Calculations on Mg2Sn3O8 (space group #186) with r²SCAN yield a largest shear thickness coupling k2 of 2.3 %, a largest clamped film e31f of 0.42 C/m² and a largest harvesting figure of 2.3 GPa.